TASK on r²SCAN geometries predicts that Si (Fd-3m) with B on 0.781% of the Si sites (3.9×10²⁰ cm⁻³) (periodic array of neutral dopants, at the undoped r2SCAN lattice, no spin-orbit coupling) (remark: not checked against measurements) has a doping-induced valence band edge shift (aligned at the host cores) of 0.051 eV, a valence-band-edge spectral weight after doping of 99 %, a B contribution to the valence band maximum of 1.3 %, a ΔE$_{CBM}$ (doped minus undoped, host cores aligned) of 0.038 eV, a CBM spectral weight of 100 % and a fraction of the conduction band edge state on boron of 0.3 %.
r²SCAN+rVV10 gives H$_2$S(ads) on bare monoclinic-phase ZrO$_2$($\bar{1}$11) (non-dissociative adsorption, θ = 0.75 nm⁻²) (remark: not checked against measurements; at best metastable, as a reacted form is lower in r2SCAN+rVV10) an adsorption energy E$_{ads}$ (negative = exothermic) of -0.84 eV.
LAK with a full core hole on r²SCAN geometries predicts that an O atom (neighbours Ga at 1.83 Å (which has 4 O), Ga at 1.87 Å (4 O), In at 2.16 Å (5 O); 2.41 Å from the defect) at an O vacancy (charge +2; the missing O was bonded to 3 In and 1 Ga; nearest metals In at 2.2 Å, In at 2.3 Å, Ga at 2.3 Å, In at 2.7 Å and In at 3.4 Å) in melt-quenched amorphous InGaZnO$_4$ (quench rate 270 K/ps) (1 eV broadening, energies calibrated against the measured ZnO peak) (remark: such values missed their lab check; a learned potential made the glass; the structure isn't a minimum in HSE06) has a photon energy at which the O K-edge absorption cross section first reaches 0.25 Mb of 532.65 eV, a center of mass of the O K-edge XAS spectrum between 528 and 548 eV of 538.22 eV, an O K-edge XAS peak position (1st of 2 peaks) of 534.7 eV and an E$_{peak}$ (O K-edge XAS, 2nd of 2 peaks) of 543.2 eV.
CCSD(T)//ωB97X-D3(BJ) predicts that cleavage of the SiH$_2$–CF$_3$ bond in gas-phase SiH$_2$(CF$_3$) (remark: not checked against measurements) has a bond dissociation energy D_0 of 2.61 eV.
DFT (r2SCAN) predicts that the Rh interstitial (Rh$_{i}$) in monoclinic HfO$_2$ (in the q = +1 charge state) (remark: such values missed their lab check) has an initial-state O 1s core-level shift (CLS) in binding energy vs. pristine bulk, mean over 4 atoms 2.0 Å from the defect centre of 0.97 eV, an initial-state O 1s core-level shift (CLS) in binding energy vs. pristine bulk, mean over 2 atoms 2.8 Å from the defect centre of 0.10 eV, an initial-state O 1s core-level shift (CLS) in binding energy vs. pristine bulk, mean over 2 atoms 3.1 Å from the defect centre of 0.23 eV, a ΔE$_B$(O 1s) w.r.t. perfect bulk (initial-state approx., 1 atom, 3.4 Å from defect center) of 0.24 eV and an initial-state O 1s core-level shift (CLS) in binding energy vs. pristine bulk, mean over 2 atoms 4.2 Å from the defect centre of 0.38 eV.
DFT (r2SCAN) predicts that interstitial O at the asymmetric 40.5° grain boundary (5 -14 3)/(-5 -13 6) (Σ23) in bcc Mo (site ranked 63 of 86 from the most stable by a learned potential, 0.66 solute atoms per nm²) (remark: it moved off that site as it relaxed) has a shortest O–Mo interatomic distance of 1.96 Å, an O solute Bader net charge of -1.21 e and a Voronoi cell volume of the O solute of 12.2 Å³.
harmonic transition-state theory on r²SCAN+rVV10//rev-vdW-DF2 gives Ni(tmeda)Cl2* + AlCl3* → Ni(tmeda)Cl* + AlCl4* on the Al/Ni-terminated NiAl(110) surface (tmeda: tetramethylethylenediamine) (remark: the same calculation in rev-vdW-DF2 missed its lab check on barriers; the path may rise further; only an estimate, as no saddle converged; further bonds break past the saddle) a log10 of the reverse rate constant in s⁻¹ at 300 °C, per site at unit coverages of 7.1.
r²SCAN on r²SCAN+rVV10 geometries gives a Cl atom (bonded to 3 Ru of the surface) of the adsorbed product of the step MoO2Cl2 → MoO2Cl* + Cl* on (0001) face of ruthenium with 25% of its hcp hollows filled by oxygen in a 2×2 superstructure (surface coverage 0.99 nm⁻²) (remark: the product may have lower forms) a Cl Bader charge (ground state) of -0.39 e, a final-state Bader charge of Cl, including the core-hole charge of 0.02 e and a screening electrons gained by the adsorbate with the core hole (Bader count, which overstates charge transfer) of 0.65.
PBEsol on r²SCAN geometries predicts that a Mg-for-Al substitution (Mg$_{Al}$) in Al$_3$Ti [I4/mmm, tetragonal] (lowest of the nonequivalent sites, elemental-reference or zero-vacancy-energy bounds for the rich limits, equilibrium with other compounds disregarded) (remark: not checked against measurements) has a Mg impurity formation energy in the Ti-rich limit, referenced to bulk Mg of 0.48 eV and a Mg impurity formation energy in the Al-rich limit, referenced to bulk Mg of 1.02 eV.
HISS gives oxygen vacancy near the a-Al$_2$O$_3$/a-SiO$_2$ interface (distance to interface 1 = 2.6 Å, in a-Al$_2$O$_3$, Al coordination number 3) (remark: one site in one model; not converged with the cell's size; the same calculation in HSE06 missed its lab check) a U_eff = E(q+1) + E(q−1) − 2E(q) at q = -1 of -0.99 eV.
r²SCAN+rVV10 gives the reaction O-H* + SiMe3(NMe2) → O-SiMe3* + HNMe2 (SiMe3(NMe2) = (dimethylamino)trimethylsilane) on amorphous Ta2O5 with 4.7 OH per nm² (1.27 nm² cell) (remark: this method missed its lab check on barriers; a lower path may exist; one patch of a glass that a learned potential made; the slab has a lower form) an activation barrier from the adsorbed state of 0.55 eV and an energy of the transition state with respect to the separated reactants of -0.79 eV.
PBEsol on HSE06 geometries predicts that interstitial H (charge -1; 5.4 Å into the Al0.25Ga0.75N from the interface at the N face (000-1) of GaN; nearest its centre are H at 0.0 Å, Ga at 1.8 Å and Ga at 1.8 Å) in a stack of coherently strained Al$_{0.25}$Ga$_{0.75}$N on GaN(0001) (remark: atoms' shifts narrowly missed their lab check; one small model of the interface; the alloy is an ordered stand-in) has a mean initial-state Ga 2p core-level shift (CLS) in binding energy due to the defect for 3 atoms at 1.8 Å from its centre of -0.65 eV, a defect-induced N 1s core-level binding energy shift (initial-state approximation, mean of 3 atoms at 2.4 Å from the defect centre, lower-valued of 2 groups there) of -0.78 eV, a defect-induced ΔE$_B$(N 1s) (initial state, averaged over 3 atoms 2.4 Å from the defect center, higher of 2 distinct values there) of -0.52 eV, a mean initial-state Ga 2p core-level shift (CLS) in binding energy due to the defect for 3 atoms at 2.6 Å from its centre of -0.31 eV, a mean initial-state Ga 2p core-level shift (CLS) in binding energy due to the defect for 3 atoms at 3.7 Å from its centre of -0.39 eV and a defect-induced initial-state Al 2p core-level shift for one atom 3.8 Å from the defect center of -0.47 eV.
hybrid DFT (HSE06) gives an Au-for-Zr substitution (Au$_{Zr}$) in ZrHfO$_4$ [P$\bar{1}$, triclinic] (ordered alloy) (remark: spin-orbit coupling matters here, and is left out; less sure for a partly filled d or f shell; the host's gap may be too narrow) a charge-state transition level (+/-) referenced to the VBM of 1.37 eV, a charge-state transition level (+/-) under the CBM of 4.08 eV, a charge-state transition level (-/2-) referenced to the VBM of 3.38 eV, a charge-state transition level (-/2-) under the CBM of 2.07 eV, a charge-state transition level (2-/3-) referenced to the VBM of 3.80 eV and a charge-state transition level (2-/3-) under the CBM of 1.65 eV.
transition-state theory on rev-vdW-DF2//r²SCAN+rVV10 (no better than guessing on published processes) gives the initial uptake of bis(ethylcyclopentadienyl)ruthenium after the inhibitor bis(dimethylamino)dimethylsilane (100 Pa; a layer with a one-molecule gap in each cell wherever it stays, which leaves SiOCH with none) on bare Ru(0001) versus methylated amorphous SiO2 (a model of SiOCH), with 2.8 Si-CH3 and 1.4 OH per nm² (precursor at 10 Pa) (remark: this method missed its lab check on sticking probabilities; first steps on ideal surfaces, not a film's selectivity; one patch of a glass that a learned potential made; the slab may have a lower form; this approach missed its lab check on selectivity; uptake on Ru(0001) may be too high; uptake on SiOCH may be too high) a log10 of the relative uptake rate on Ru(0001) versus SiOCH at 250 °C of 17.6 and a log10 of the relative uptake rate on Ru(0001) versus SiOCH at 350 °C of 14.4.
B2GP-PLYP-D3(BJ)//ωB97X-D3(BJ) predicts that the gas-phase dissociation AlMe(NCO) → AlMe + NCO (remark: not checked against measurements) has a bond dissociation energy D_0 of 3.92 eV.
HSE06 on r²SCAN geometries gives a Zn atom (with a share of the trapped electrons; neighbours O at 2.05, 2.07 and 2.21 Å; nearest metal Zn at 2.50 Å; 2.33 Å from the defect) at interstitial H (charge -1; as a hydroxyl; nearest metals Zn at 2.3 Å, Zn at 2.4 Å, Ga at 2.5 Å, Zn at 2.5 Å and Zn at 2.6 Å) in amorphous Ga-Zn oxide (Ga:Zn = 1:5) (remark: such values missed their lab check; a learned potential made the glass; it may ionize in a larger cell; metals trap two of the electrons, and in HSE06 such forms are almost never as stable as charge +1; includes a lasting rearrangement of the glass) a nuclear quadrupole coupling constant C_Q of ⁶⁷Zn of 22.6 MHz and an asymmetry parameter η of the electric field gradient tensor of 0.82.
r²SCAN ΔSCF on r²SCAN+rVV10 geometries gives a C atom (in a molecule with no bond to the surface; bonded to 3 H and C) of intact adsorbed butanal on amorphous SiO$_2$ with 4.1 OH groups/nm² (surface coverage 0.69 nm⁻²) (remark: not checked against measurements; one small patch, and a learned potential made the glass; the surface is metastable, as it has a lower form; at best metastable, as a reacted form is lower) a core-level C 1s binding-energy shift (relative to C bonded to 3 H and C in gaseous butanal) of -0.86 eV, an initial-state part of the C 1s shift (relative to C bonded to 3 H and C in gaseous butanal) of 0.01 eV and a final-state (screening) part of the C 1s shift (relative to C bonded to 3 H and C in gaseous butanal) of -0.87 eV.
PBEsol + Boltzmann transport with a constant relaxation time predicts that In$_3$La [Pm$\bar{3}$m, cubic] (r2SCAN-relaxed structure) (remark: the same calculation in r2SCAN missed its lab check on Hall coefficients for a constant mean free path; the mean Hall coefficient's sign depends on the scattering that is assumed) has a 295 K ordinary Hall coeff. (low field, − for electrons, + for holes) of -3.05 ×10⁻¹⁰ m³/C.
DFT (PBEsol) predicts that wurtzite Al0.67Sc0.33N with Y on 8.33% of the cation sites ((0001) film at -2% biaxial strain, one quasi-random Al28Sc16Y4N48 cell) (remark: the same calculation in HSE06 missed its lab check) has a computed bandgap (counting any defect levels) of 3.1 eV.
B3LYP-D4/C-PCM gives H$_3$PO$_4$-promoted Si–N bond cleavage by H2O in aqueous solution at a SiH-NH corner of the silicon nitride model cage Si$_4$(NH)$_6$ (H on the other corners) (associative attack at 1 molar etchant, with 3 more water molecules included explicitly) (remark: this method missed its lab check; rough, as its top isn't a saddle; ωB97M-V's Si-N barriers are far below those from measured etch rates) a G(top) − G(bottom) at 25 °C for the two points that set the ωB97M-V barrier of 17.7 kJ/mol.
r²SCAN+rVV10 gives layered hexagonal (held flat) ZnO with Be on 16.7% of the cation sites (stress-free, one quasi-random Zn40Be8O48 cell) an effective number of nearest neighbors of Zn of 4.0, a mean bond length at Zn sites of 1.984 Å, an effective number of nearest neighbors of Be of 3.0, a mean bond length at Be sites of 1.618 Å, an effective number of nearest neighbors of O of 3.1 and a mean bond length at O sites of 1.852 Å.
scalar-relativistic r²SCAN predicts that the isolated neutral Si–Nb diatomic system (lowest-lying electronic state obtained) has a relative energy E$_{rel}$ of the second-lowest vs. the lowest electronic configuration found at 0.2 Å of 0.53 eV, a relative energy E$_{rel}$ of the second-lowest vs. the lowest electronic configuration found at 0.25 Å of 0.61 eV, a relative energy E$_{rel}$ of the second-lowest vs. the lowest electronic configuration found at 0.3 Å of 0.72 eV, a relative energy E$_{rel}$ of the second-lowest vs. the lowest electronic configuration found at 0.35 Å of 0.91 eV, a relative energy E$_{rel}$ of the second-lowest vs. the lowest electronic configuration found at 0.9 Å of 0.80 eV and a relative energy E$_{rel}$ of the second-lowest vs. the lowest electronic configuration found at 1 Å of 0.65 eV.
scalar-relativistic r²SCAN predicts that the isolated neutral O–Hg diatomic system (lowest state identified, spin-unrestricted SCF) has a ⟨S²⟩ at 0.2 Å of 0.00, a ⟨S²⟩ at 0.25 Å of 0.00, a ⟨S²⟩ at 0.3 Å of 0.00, a ⟨S²⟩ at 0.35 Å of 0.00, a ⟨S²⟩ at 0.4 Å of 0.00 and a ⟨S²⟩ at 0.45 Å of 0.00.
optB88-vdW//rev-vdW-DF2 gives *CH$_3$C(CH$_3$)NC(CH$_3$)NC(CH$_2$)CH$_2$ + *O → *CH$_3$C(CH$_2$)NC(CH$_3$)NC(CH$_2$)CH$_2$ + *OH on Cu(111) (remark: the same calculation in rev-vdW-DF2 missed its lab check) an activation energy relative to the separately adsorbed reactants of 0.24 eV.
HSE06 (partly with r²SCAN force constants) + T-matrix and Boltzmann transport gives a Zn-for-Ga substitution (Zn$_{Ga}$) in corundum-type Ga$_2$O$_3$ (-1 charge state, 1 × 10²⁰ defects per cm³, excluding scattering by free carriers, isotropic average) (remark: the same calculation in r2SCAN missed its lab check on dopants that give free carriers) a lattice thermal conductivity at room temperature with defect scattering from the mass difference only of 14.7 W/(m·K).
transition-state theory on HSE06-D3(BJ)//r²SCAN+rVV10 gives the reaction O-H* + MoCp2H2 → O-MoH2(C5H5)* + CpH (with that O pulled off the surface; MoCp2H2 = bis(cyclopentadienyl)dihydridomolybdenum) on Cu$_2$O(100) with 5.6 bridging OH/nm² (model of native copper oxide) (1.43 nm² supercell, gas pressure 10 Pa) (remark: r2SCAN+rVV10 missed its lab check on sticking probabilities; its electronic state is in doubt; other bonds change too; with estimated vibrations) a lg(k$_{rev}$/s⁻¹), T = 250 °C of 5.1.
scalar-relativistic r²SCAN predicts that the isolated neutral F–Rh diatomic system (head-on approach along the lowest potential curve found, at the stated c.m. energy) (remark: not checked against measurements) has a minimum interatomic separation R$_{min}$ in a collision at 1 eV of 1.434 Å, a minimum interatomic separation R$_{min}$ in a collision at 3 eV of 1.381 Å, a minimum interatomic separation R$_{min}$ in a collision at 10 eV of 1.260 Å, a minimum interatomic separation R$_{min}$ in a collision at 30 eV of 1.092 Å, a minimum interatomic separation R$_{min}$ in a collision at 100 eV of 0.864 Å and a minimum interatomic separation R$_{min}$ in a collision at 300 eV of 0.661 Å.
optB88-vdW//r²SCAN+rVV10 predicts that the reaction SiHCl3 → SiHCl2* + Cl* on unpassivated, adsorbate-free p(2x2) Si(100) with asymmetric surface dimers (surface cell area 1.18 nm²) (remark: not checked against measurements) has a reaction energy to the adsorbed products, relative to the separated reactants of -2.45 eV.
transition-state theory on rev-vdW-DF2//r²SCAN+rVV10 predicts that the reaction MoCl5 → MoCl4* + Cl* at a full inhibitor layer of trimethoxy(phenyl)silane (bound by SiPh(OMe)3 → SiC9H13O3* + ½ H2; 1.3 per nm²), less one molecule per cell, on clean W(110) (1.48 nm² supercell, gas pressure 10 Pa) (remark: not checked against measurements; an unconfirmed saddle; with estimated vibrations) has an Arrhenius activation energy for reaction from the adsorbed state (400 °C) of 0.17 eV, a log10 of the rate constant from the adsorbed state in s⁻¹ at 400 °C of 11.9 and a log10(r$_{fwd}$ / s⁻¹) per site at 400 °C, reverse reaction neglected of 4.1.
DD-RSH-CAM gives the Ag interstitial (Ag$_{i}$) in α-Si$_3$N$_4$ (remark: a lower state may be missing; a charge may not be stable; this method missed its lab check on levels) an emission FWHM at room temperature for hole capture in charge state 0 of 0.61 eV.
HSE06 on r²SCAN geometries predicts that an O atom (bonded to 1 Ga and 2 Zn; 2.62 Å from the defect) at interstitial H (charge +1; as a hydroxyl; nearest metals Zn at 2.5 Å, Zn at 2.5 Å, Zn at 2.5 Å, In at 2.6 Å and Zn at 3.1 Å) in amorphous In-Ga-Zn oxide (In:Ga:Zn = 1:3:6) (remark: such values missed their lab check; a learned potential made the glass) has an electric quadrupole coupling constant C_Q of the O-17 nucleus of 5.13 MHz.
LC-ωPBE-D3(BJ)/SMD//B3LYP-D4 predicts that the aqueous cleavage of the Si-Si bond of SiH2-Si on an edge of a ten-atom cage cut from silicon and capped with H, as on a (100) face (a cluster model of silicon) by OH⁻ (3 further explicit waters, etchant at 1 mol/L, an alternative to the lowest path found, direct path with no adduct) (remark: this method missed its lab check) has a Gibbs free energy barrier at 25 °C (largest rise from the reactants or any preceding minimum) of 74.6 kJ/mol.